compound & symmetry & method & remark & result & expt. \\
\hline
hexagonal Al₅C₃N(0001) on a B3 AlSb(111)B substrate & - & r2SCAN+rVV10 with HSE06 band edges & - & hole barrier from the film into the substrate -1.88 eV; electron barrier from the substrate into the film -1.13 eV & - \\
film of tetragonal AgAlS₂(101) on tetragonal BaTiO₃(110), coincidence cell 2 & - & r2SCAN+rVV10 & - & work of separation (WoS) 1.16 J/m2; shortest interatomic distance across the interface 1.77 angstrom; interfacial dipole energy 2.53 eV & - \\
film of body-centered cubic W(110) on mullite-type Bi₂Al₄O₉(001), coincidence cell 2 & - & r2SCAN+rVV10 & this method failed a lab check: work of separation & work of separation (WoS) 1.42 J/m2 & - \\
film of tetragonal LaCuOS(001) on tetragonal BaTiO₃(100) & - & r2SCAN+rVV10 & - & work of separation (WoS) 1.65 J/m2; shortest interatomic distance across the interface 1.91 angstrom; interfacial dipole energy -0.475 eV & - \\
GaTe monolayer/Pd(100) interface & - & r2SCAN+rVV10 & - & unrelaxed interfacial cleavage energy 1.62 J/m2; interfacial spacing 2.24 angstrom; contact work function 5.16 eV; vacuum level (VL) shift due to the added sheet -0.672 eV & - \\
Si0.65625Ge0.34375/Si on Si0.9375Sn0.0625(001) & - & HSE06+SOC & - & electron barrier from the first layer into the second layer -0.291 eV; hole barrier from the first layer into the second layer 0.203 eV; calculated band gap Eg of the first layer 1.01 eV; calculated band gap Eg of the second layer 0.918 eV & - \\
cubic Laves phase YRh₂(100) on top of rhombohedral Bi₂GeTe₄(0001) & - & r2SCAN+rVV10 with HSE06 band edges & this method failed a lab check: a barrier's change between two metals on one substrate & p-type barrier height 0.350 eV & - \\
cubic ZrO₂(110) on a rhombohedral MgTiO₃(01-12) substrate, coincidence cell 2 & - & r2SCAN+rVV10 with HSE06 band edges & - & hole barrier from the film into the substrate 0.268 eV; electron barrier from the substrate into the film -0.00313 eV & - \\
HfO₂ with a LuW metal gate & - & r2SCAN with HSE06 band edges & a learned potential made the glass; doubtful & p-type barrier height 4.62 eV & - \\
WGe₂/CdSe(10-10) & - & r2SCAN meta-GGA & - & interfacial energy 1.15 J/m2 & - \\
In₀.₇₅Al₀.₂₅As/In₀.₅Al₀.₄₃₇₅Ga₀.₀₆₂₅As₀.₈₇₅Sb₀.₁₂₅ heterostructure, coherently strained to (001)-oriented In₀.₈₇₅Al₀.₁₂₅As & - & HSE06+SOC & - & electron barrier from the first layer into the second layer 0.235 eV; hole barrier from the first layer into the second layer -0.0867 eV; calculated band gap Eg of the first layer 0.766 eV; calculated band gap Eg of the second layer 0.914 eV & - \\
In0.25Ga0.75As0.25Sb0.75/In0.125Al0.0625Ga0.8125As0.0625Sb0.9375 on GaSb(001) & - & HSE06+SOC & - & electron barrier from the first layer into the second layer 0.236 eV; hole barrier from the first layer into the second layer -0.0326 eV; calculated band gap Eg of the first layer 0.323 eV; calculated band gap Eg of the second layer 0.526 eV & - \\
P63/mmc Tl(0001) on Fm-3m Rb2Te(111) & - & r2SCAN+rVV10 & this method failed a lab check: work of separation & work of separation (WoS) 0.325 J/m2 & - \\
tetragonal Rb₂HgO₂(001) on a cubic InP(100) substrate & - & r2SCAN+rVV10 with HSE06 band edges & - & hole barrier from the film into the substrate -1.92 eV; electron barrier from the substrate into the film 0.0927 eV & - \\
film of orthorhombic CaNb₂O₄(010) on cubic ZnGa₂O₄(111) & - & r2SCAN+rVV10 & - & work of separation (WoS) 2.67 J/m2; shortest interatomic distance across the interface 1.93 angstrom; interfacial dipole energy -0.852 eV & - \\
film of tetragonal BiOBr(001) on rhombohedral LaAlO₃(01-12) & - & r2SCAN+rVV10 & - & shortest interatomic distance across the interface 3.09 angstrom & - \\
defect chalcopyrite ZnAl₂Se₄(100) on a cubic SrTiO₃(100) substrate & - & r2SCAN+rVV10 with HSE06 band edges & - & hole barrier from the film into the substrate -2.22 eV; electron barrier from the substrate into the film -2.32 eV & - \\
chalcopyrite-type CuPN₂(101) on a tetragonal GeO₂(100) substrate & - & r2SCAN+rVV10 with HSE06 band edges & - & hole barrier from the film into the substrate 1.94 eV; electron barrier from the substrate into the film 1.48 eV & - \\
AlCdAgTe₃ & I-42d & r2SCAN meta-GGA & - & calculated min. direct gap 1.35 eV & - \\
film of 413 MAX phase AlTi₄N₃(0001) on fcc Cu(111), coincidence cell 3 & - & r2SCAN+rVV10 & - & work of separation (WoS) 4.32 J/m2; shortest interatomic distance across the interface 2.42 angstrom; contact potential Vc -0.0535 eV & - \\
tetragonal LaOF(100) on a cubic VFeSb(110) substrate, coincidence cell 3 & - & r2SCAN+rVV10 with HSE06 band edges & - & hole barrier from the film into the substrate -3.54 eV; electron barrier from the substrate into the film 1.41 eV & - \\
F-43m CdTe(100) on R-3m CuAlO2(11-20), fit 2 & - & r2SCAN+rVV10 & - & work of separation (WoS) 0.691 J/m2; shortest interatomic distance across the interface 2.25 angstrom; interfacial dipole energy 0.0344 eV & - \\
body-centered cubic V(100) on top of layered hexagonal MgMoN₂(0001), coincidence cell 3 & - & r2SCAN+rVV10 with HSE06 band edges & this method failed a lab check: a barrier's change between two metals on one substrate & n-type barrier height 1.46 eV; p-type barrier height -0.176 eV & - \\
β-gallia-structured Al₂O₃(100)/W(110) interface & - & r2SCAN+rVV10 with HSE06 band edges & - & n-type barrier height 2.36 eV & W on Al2O3: Schottky barrier for electrons = 3.9 eV (film, STM hot-electron injection) \\
film of hexagonal Na₃Sb(0001) on trigonal La₂O₃(0001) & - & r2SCAN+rVV10 & - & work of separation (WoS) 0.507 J/m2; shortest interatomic distance across the interface 2.25 angstrom; interfacial dipole energy -0.478 eV & - \\
hexagonal CdSe(10-10) on a trigonal MgI₂(0001) substrate & - & r2SCAN+rVV10 with HSE06 band edges & - & hole barrier from the film into the substrate 0.835 eV; electron barrier from the substrate into the film -1.85 eV & - \\
tetragonal AgAlSe₂(101) on a cuprite Cu₂O(110) substrate & - & r2SCAN+rVV10 with HSE06 band edges & - & hole barrier from the film into the substrate -0.962 eV; electron barrier from the substrate into the film -0.601 eV & - \\
film of orthorhombic Mo₂C(010) on tetragonal FePt(101) & - & r2SCAN+rVV10 & - & work of separation (WoS) 4.18 J/m2; shortest interatomic distance across the interface 1.98 angstrom; contact potential Vc -0.323 eV & - \\
Sn/Ga₂AsSb(001) & - & r2SCAN meta-GGA & - & interfacial energy 0.435 J/m2 & - \\
ThLa₃As₄ & Cmmm & r2SCAN meta-GGA & - & net spin moment 0.00 μB/atom & - \\
film of hexagonal CdS(11-20) on tetragonal CuInS₂(101) & - & r2SCAN+rVV10 & - & work of separation (WoS) 0.606 J/m2; shortest interatomic distance across the interface 2.52 angstrom; interfacial dipole energy -0.161 eV & - \\
C49 ZrSi₂(010) on top of cubic MgRh₂O₄(100) & - & r2SCAN+rVV10 with HSE06 band edges & this method failed a lab check: a barrier's change between two metals on one substrate & n-type barrier height 1.70 eV; p-type barrier height 1.42 eV & - \\